Calculated properties

- Cs3Cl2Br (#187), +0.8% uniaxial deformation along [0001]: GW (G0W0@PBE) calculated smallest direct gap 6.866 eV
- C9H10P2 (#4): rVV10 energy of formation 0.03 eV per atom